With PBEsol on rescaled r2SCAN geometries, we obtain for a free-standing 1.03 nm thick (0001) film of Pd2Al3 in P-3m1 (10 atomic layers, both faces Al-terminated and cut 1.02 Å above the next Pd layer, 300 K, current along [1-100]) (remark: not checked against measurements) a Sharvin conductance per unit width of 7.09 G₀/nm, a Sharvin conductance per unit area of 0.533 ×10¹⁵ S/m², a ballistic G/A as a fraction of the bulk value of 0.936 and a conductivity normalised by its bulk value at the same constant τ of 0.985. Calculations on a short-circuited W(110)/HfO$_2$(001)/W(110) capacitor with a polar Pca2_1 film (single-domain ferroelectric 10 cation planes thick, misfit taken up by straining bcc W, abrupt interfaces, taking P = 0 for cubic fluorite) with PBEsol on r2SCAN+rVV10 geometries (remark: not checked against measurements) yield an internal electric field along the film normal (positive along the polarization) of 2.0 MV/cm. With r2SCAN, we obtain for zinc-doped Hf$_{0.5}$Zr$_{0.5}$O$_2$, antipolar orthorhombic phase (Pbca), 3.12% of cation sites doped, 1.56% of oxygen sites vacant as compensation (in-plane cell vectors of the polar phase's (111) plane scaled by -2% biaxial strain, own orientation of lowest energy, one special quasi-random Zr$_{16}$Hf$_{15}$ZnO$_{63}$ cell) (remark: not checked against measurements) a shortest pseudocubic lattice parameter of 4.998 Å, an intermediate pseudocubic lattice parameter of 5.059 Å and a long-axis lattice parameter of the pseudocubic cell of 5.214 Å. With r2SCAN, we obtain for interstitial O in rutile SnO2 in P42/mnm (net spin 1 μB at charge +1 and 0 μB at charge 0) (remark: one charge would lose its carrier to a band; from an extrapolated curve; such values missed their lab check) a lattice relaxation energy in charge state +1, starting from the relaxed structure of charge state 0 of 1.19 eV and a Huang–Rhys factor for lattice relaxation after the charge-state change 0 → +1, evaluated in charge state +1 of 49. Calculations on HI adsorbed on silicon-terminated NiSi$_2$(111) after deposition of 15.6 at./nm² of silicon (surface cell area 1.15 nm²) with optB88-vdW//rev-vdW-DF2 (remark: the same calculation in rev-vdW-DF2 missed its lab check on clean surfaces; an adsorbed state may be short-lived) yield an adsorption energy E$_{ads}$ (negative = bound) of -0.28 eV and a change in adsorption energy relative to the clean surface (positive = weaker binding) of 0.04 eV. Calculations on the removal of one surface atom as Si(g) on (000-1) face of 4H-SiC with one H on each top C atom, after adsorbing 6.1 O atoms per nm² (0.98 nm² surface cell) with rev-vdW-DF2//r2SCAN+rVV10 (remark: not checked against measurements; a rebuilt layer, which a real surface needn't reach; an upper bound; on the hexagonally stacked one of this polytype's two terraces; this coverage is unstable against its neighbours, or a lower structure was missed) yield a ΔE$_{rem}$ (minimum over sites found, any ligands supplied by the surface) of 9.64 eV. Calculations on an Os$_{Mg}$ center in B1 MgO (total magnetic moment 2 μB for q = +2 and 1 μB for q = +1) with HSE06 (remark: the carrier changes its orbital on the way; from an extrapolated curve; such barriers missed their lab check, and real ones can be far lower) yield a classical barrier for electron capture at charge state +2 (configuration-coordinate diagram) of 1.80 eV and a classical hole trapping barrier from configuration-coordinate potential energy curves, defect charge +1 before capture of 0.37 eV. With r2SCAN+rVV10 on r2SCAN geometries, we obtain for one impact of a neutral 15 eV Ar atom on single free layer of graphene (normal incidence, impact parameters 1.10 Å and 1.11 Å to two topmost C atoms, T = 0 K, at maximum force on the projectile) (remark: not checked against measurements; one trajectory, not a mean) a potential energy relative to the slab at rest and the projectile at infinity of 9.13 eV. With HISS + one-dimensional multiphonon theory with HSE06 coupling, we obtain for a Cr$_{Ti}$ center in anatase (TiO$_2$) (total magnetic moment 1 μB for q = +1 and 2 μB for q = 0) (remark: other routes probably dominate; such values missed their lab check badly, and real capture can be far faster) an electron capture cross-section σ$_n$ at 300 K via direct multiphonon emission, defect charge q = +1 before capture of 4.9e-21 cm². With HSE06, we obtain for the C$_{O}$-La$_{Al}$ complex in sapphire (Al$_2$O$_3$) (charge +1, spin 1/2, about C1 symmetry, nucleus: Al with 6 O at 1.83 to 2.03 Å, 2.53 Å from the atom with the most spin) (remark: this charge is never the stable one; the isotropic part lacks core polarization) a smallest-magnitude principal value of the ²⁷Al hyperfine tensor of 15.4 MHz, a principal ²⁷Al hyperfine coupling of second-largest magnitude of 16.1 MHz and a principal ²⁷Al hyperfine coupling of largest magnitude of 20.0 MHz. Calculations on the gas-phase abstraction SiH(N(CH3)2)3 + O → Si(N(CH3)2)3 + OH with PBE0-D3(BJ) on a saddle from the learned potential OrbMol-v2 (remark: not checked against measurements; DFT didn't confirm this saddle) yield a relative electronic energy of the TS, triplet path, referenced to infinitely separated reactants of -33.9 kJ mol⁻¹. With B2GP-PLYP-D3(BJ)//ωB97X-D3(BJ), we obtain for the gas-phase dissociative ionization e⁻ + AsMe2(SiMe3) → AsMe2⁺ + SiMe3 + 2 e⁻ (remark: not checked against measurements) a 0 K thermochemical threshold energy of 10.66 eV. With HSE06, we obtain for the Si$_{Ga}$-Va$_{Ga}$ complex in ZB GaAs (charge -1, spin 1/2, about C1 symmetry, nucleus: As with 4 Ga at 2.45 to 2.48 Å, 4.08 Å from the atom with the most spin) a Voronoi atomic spin population ρ of 0.042 electrons, a s-orbital spin population in the atom's PAW sphere of 0.001 electrons and a p contribution to the site's PAW-sphere spin magnetisation of 0.025 electrons. With r2SCAN+rVV10//rev-vdW-DF2, we obtain for iPr-amd adsorbed on Al/Cu-terminated η2-CuAl(001) (axes b < c < a) (iPr-amd: N,N'-diisopropylacetamidinate) (remark: the same calculation in rev-vdW-DF2 missed its lab check) a formation energy relative to CH$_4$(g), NH$_3$(g) and H$_2$(g) of 5.31 eV. Calculations on the band of the Ge-C stretch of CH3 bonded to Ge (mixed with the twist of GeH2 bonded to C and Si; 2 modes per cell) at the reacting site after the step GeH3CH3(g) → GeH2CH3* + H* (at the two atoms of one dimer (bare Si and bare Si)) on bare Si(001) slab with the (2×1) reconstruction (cell area 2.4 nm²) with rev-vdW-DF2 (remark: the product may have lower forms) yield a d$_{avg}$ of the bonds involved in the stretching mode of 1.967 Å. With r2SCAN, we obtain for an O atom (bonded to 2 In and 2 Zn; 3.77 Å from the defect) at an O vacancy holding two H (charge +2; as one H on metal and a hydroxyl; the missing O was bonded to 3 In and 1 Zn; nearest metals In at 2.1 Å, In at 2.1 Å, In at 2.6 Å, Zn at 2.9 Å and In at 3.2 Å) in indium zinc oxide (amorphous, 2 In per 1 Zn) (remark: such values missed their lab check; a learned potential made the glass) a ¹⁷O quadrupole coupling constant (C_Q) of 1.40 MHz and an asymmetry parameter η of the electric field gradient tensor of 0.61. Calculations on the reaction of adsorbed MoOCl$_4$ with adsorbed SiI$_3$ to adsorbed MoOCl$_3$ and adsorbed SiClI$_3$ on Mo/Si-terminated tetragonal MoSi$_2$(110) with harmonic transition-state theory on RPBE//rev-vdW-DF2 (remark: close to its periodic image, so may depend on the cell's size) yield a log10 of the forward rate constant in s⁻¹ at 200 °C, per site at unit coverages of -2.1, a log10 of the forward rate constant in s⁻¹ at 300 °C, per site at unit coverages of 0.3, a log10 of the forward rate constant in s⁻¹ at 400 °C, per site at unit coverages of 2.0 and a log10 of the backward rate constant in site⁻¹ s⁻¹ at 300 °C and unit coverages of -0.6. Calculations on surface-bound NiCl on aluminum-terminated Ni$_2$Al$_3$(10-11) with rev-vdW-DF2 yield a net adsorbate charge (Bader partitioning of the electron density) of -2.25 e, a ΔWF on adsorption, 1.21 nm² per adsorbate of 0.32 eV and an ω$_{max}$ of the adsorbate (harmonic) of 284 cm-1. With ωB97M-V/SMD//B3LYP-D4, we obtain for the aqueous cleavage of the Si-O bond of Si(OH)3-OSi(OH)2F (a cluster model of SiO2) by acid hydrolysis with H3O⁺ (3 further explicit waters, etchant at 1 mol/L, an alternative to the lowest path found, associative path) (remark: this method missed its lab check; probably too high, as the hydronium must stay beside the bond) a Gibbs energy of activation at 25 °C taken as the largest increase from the reactants or any preceding minimum of 105.9 kJ mol⁻¹. Calculations on H on Sb's site in GaAlSb2 in P-4m2 (an ordered alloy) with DD-RSH-CAM yield a shortest H–Al bond length, q = 0 of 1.69 Å, a H displacement from the ideal lattice site, charge state 0 of 1.29 Å, a shortest H–Al bond length, q = -1 of 1.67 Å, a H displacement from the ideal lattice site, charge state -1 of 1.31 Å, a shortest H–Al bond length, q = -2 of 1.67 Å and a H displacement from the ideal lattice site, charge state -2 of 1.23 Å. Calculations on Si–O bond cleavage in Si(OSiH$_3$)F$_2$-OSiH$_3$ (a cluster model of SiO$_2$) by HF$_2$⁻ in aqueous solution (6 added explicit waters, c(etchant) = 1 mol/L, along the associative path) with ωB97M-V/C-PCM//B3LYP-D4 (remark: this method missed its lab check) yield a Gibbs energy of activation at 25 °C taken as the largest increase from the reactants or any preceding minimum of 39.6 kJ mol⁻¹ and a per-bond log10 TST rate (rate in s⁻¹) for 1 M etchant at T = 25 °C of 5.9. Calculations on a Na$_{Al}$ center in V$_2$AlC in P6$_3$/mmc, no. 194 with optB86b-vdW on r2SCAN geometries (remark: not checked against measurements) yield a defect formation energy of dissolved Na, chemical potentials fixed by bulk Na and bulk Al of 3.00 eV. Calculations on the Si$_{Hf}$-H$_{i}$ complex in HfO$_2$ in Pca2$_1$, no. 29 (charge 0, spin 1/2, about C1 symmetry, nucleus: Si with 3 O at 1.64 to 1.66 Å and 1 H at 1.88 Å, part of the defect and with the most spin) with DD-PBE0 on HSE06 geometries (remark: this charge is never the stable one; the electron may be partly the host's own; the isotropic part lacks core polarization) yield an isotropic HFCC of ²⁹Si of -1111 MHz and an A$_{dip}$(²⁹Si) (A∥ = A$_{iso}$ + 2A_dip) of -56.2 MHz. Calculations on the reaction O-Al(OH)(OiPr)* + H2O → O-Al(OH)2* + iPrOH (co-reactant's ligand exchange; following O-H* + AlMe2(OiPr) → O-AlMe(OiPr)* + CH4 and then O-AlMe(OiPr)* + H2O → O-Al(OH)(OiPr)* + CH4; the grafted Al is bonded to one O and one OH of the surface) on α-cristobalite SiO$_2$(101) with a single-silanol surface concentration of 4.9 × 10¹⁴ cm⁻² (1.63 nm² supercell) with HSE06-D3(BJ)//r2SCAN+rVV10 with a ωB97M-V cluster correction (remark: not checked against measurements) yield a reactant E$_{ad}$ (negative for exothermic adsorption) of -0.91 eV, an E(separated products) − E(separated reactants) of 0.18 eV, an E(adsorbed products before desorption) − E(separated reactants) of -0.72 eV and a ΔE for desorption of the volatile product of 0.89 eV. Calculations on the removal of one surface atom as GeH2Cl(g) on Ge(111) bearing one H per top Ge atom, following adsorption of 3.2 HCl per nm² (1.25 nm² surface cell) with HSE06//r2SCAN+rVV10 (remark: not checked against measurements; a rebuilt layer, which a real surface needn't reach; an upper bound) yield a ΔE$_{rem}$ (minimum over sites found, any ligands supplied by the surface) of 2.76 eV. With r2SCAN-D4//ωB97X-D3(BJ), we obtain for the gas-phase dissociative ionization e⁻ + MnCp(CO)2(OH2) → MnCp(CO)(OH2) + CO⁺ + 2 e⁻ (remark: not checked against measurements; the double hybrid and the other functionals disagree; a ground state's spin is unsure) a 0 K thermochemical threshold energy of 16.01 eV. Calculations on N on O's site near the interface of amorphous HfO2 on amorphous In2O3 (5.5 Å into the amorphous In2O3 from interface 1) with r2SCAN (remark: one site in one model; the glass itself may hold the carrier; includes a wider rearrangement of the stack; a lower state of another sort isn't counted; an unsure charge correction; the same calculation in HSE06 missed its lab check) yield an E(+7/+5) − E$_V$, with E$_V$ of amorphous In$_2$O$_3$ of 0.69 eV. With RPBE//rev-vdW-DF2, we obtain for bond cleavage in N$_2$O* to yield N$_2$* and O* on Mo(110) with an acetylacetonate adlayer of 2.3 ligands nm⁻² (1.75 nm² cell, acac: acetylacetonate) (remark: the layer rearranges into a higher form than its reference, and a lower one may exist; the layer has a lower arrangement that the search missed) an E$_{TS}$ − E(separately adsorbed products) of 2.79 eV. Calculations on SiH$_3$SiH$_2$ adsorbed on Ni-terminated δ-Ni$_2$Si(100) (axes b < a < c) precovered with 2.9 PF$_3$ per nm² (surface cell area 1.05 nm²) with rev-vdW-DF2 (remark: the layer rearranges into a higher form than its reference, and a lower one may exist) yield a shortest Si-Ni distance (adsorbate Si, surface Ni) of 2.30 Å, a shortest bond from adsorbate Si to surface Si of 2.87 Å, a shortest H-Ni distance (adsorbate H, surface Ni) of 1.56 Å, a maximum Si-H bond length within the adsorbate of 1.76 Å and a Si–Si bond length in the adsorbate of 2.37 Å. With RPBE on rescaled r2SCAN geometries, we obtain for a suspended 0.57 nm diameter [110]-oriented nanowire of OsAl in Pm-3m, no. 221 (8 atoms per unit cell, composition Al$_4$Os$_4$) (remark: this method missed its lab check on elements' work functions; partly reconstructed from the ideal cut; counted from a Fermi level inside its gap) a work function Φ of 4.21 eV. Calculations on a Ga atom (bonded to 4 O; 3.19 Å from the defect) at an O vacancy (charge +2; the missing O was bonded to 3 Zn; nearest metals Zn at 1.8 Å, Zn at 1.9 Å, Ga at 3.0 Å, Ga at 3.1 Å and Ga at 3.2 Å) in gallium zinc oxide (amorphous, 1 Ga per 2 Zn) with LAK on r2SCAN geometries (remark: such values missed their lab check; a learned potential made the glass; includes a lasting rearrangement of the glass; the sign means little, as η is near 1) yield a C_Q(⁷¹Ga) of -16.6 MHz. Calculations on the reaction Ni* + 2 Cl* + 2 HNMe2(g) → Ni(NMe2)2(g) + 2 HCl(g) at the added Ni atom (originally bonded to 4 Cl) on NiCl2(10-14) with one added NiCl2 unit (1.44 nm² cell) with rev-vdW-DF2//r2SCAN+rVV10 (remark: r2SCAN+rVV10 missed its lab check on which materials etch; its electronic state is in doubt) yield a net reaction energy per atom removed of 2.07 eV.